Task: estimate the SCAN result for CrMo3CN3 (space group Pm).
Answer: volume 9.6 Å³/atom

Q: What does rigid-ion Morse (force field) give for SrBaTi2O6 (space group P4/mmm)?
A: The volume is 12.4 Å³/atom.